DFT results

Compound; Symmetry; System; Functional; Remark; Fermi contact term for ⁶⁹Ga [MHz]; Axial hyperfine coupling constant b of ⁶⁹Ga (with A∥ = a + 2b) [MHz]
gallium(III) nitride; -; Tc on the Ga site, charge +1, spin 1/2, about Cs symmetry, nucleus: Ga with 4 N at 1.93 to 1.97 Å, 3.26 Å from the atom with the most spin, mean of 2 alike; DD-PBE0 on HSE06 geometries; the isotropic part lacks core polarization; 6.18; 1.24
beta-Ga2O3; C2/m; Be(Ga)–Li(Ga) pair, charge 0, spin 1/2, on the Ga site with 4 O at a mean 1.84 Å and the Ga site with 4 O at a mean 1.84 Å, about C1 symmetry, nucleus: Ga with 6 O at 1.94 to 2.08 Å, 1.96 Å from the atom with the most spin; r²SCAN on HSE06 geometries; "the isotropic part lacks core polarization; in a test radical the isotropic part was over 25% off the all-electron value"; -61.4; 0.51
zinc-blende GaAs; F-43m; Ga on As's site next to N on As's site, charge -1, spin 1/2, about C1 symmetry, nucleus: Ga with 1 Ga at 2.45 Å and 3 As at 2.47 to 2.50 Å, 2.45 Å from the atom with the most spin; DD-PBE0 on HSE06 geometries; the isotropic part lacks core polarization; 213; 17.4
Ga1 In1 O4 Zn1; P2/m; Ir(Ga) center, Ga and Zn ordered in rows, charge 0, spin 1, about Cs symmetry, nucleus: Ga with 5 O at 1.86 to 2.21 Å, 3.39 Å from the atom with the most spin, mean of 2 alike; DD-PBE0 on HSE06 geometries; the isotropic part lacks core polarization; 49.4; 2.52
Ga1 P1; -; Ru(Ga) center, charge -1, spin 1, about C3v symmetry, nucleus: Ga with 4 P at 2.34 to 2.37 Å, 3.85 Å from the atom with the most spin, mean of 6 alike; r²SCAN on HSE06 geometries; "the ground state is unsure; the isotropic part lacks core polarization; in a test radical the isotropic part was over 25% off the all-electron value"; 71.1; 2.71
Hf1 O4 Zr1; Pc; Al(Hf)–Ga(Hf) pair, polar orthorhombic phase, Hf and Zr in alternate (001) planes, charge -1, spin 1/2, about C1 symmetry, nucleus: Ga with 4 O at 1.90 to 1.96 Å, part of the defect, 2.76 Å from the atom with the most spin; DD-PBE0 on HSE06 geometries; "this charge is never the stable one; the isotropic part lacks core polarization"; -14.2; 0.46
wurtzite AlN; P63mc; B on Al's site next to Ga on Al's site, charge +1, spin 1/2, about C1 symmetry, nucleus: Ga with 4 N at 1.93 to 2.04 Å, part of the defect, 3.74 Å from the atom with the most spin; HSE06; the isotropic part lacks core polarization; -0.89; 0.35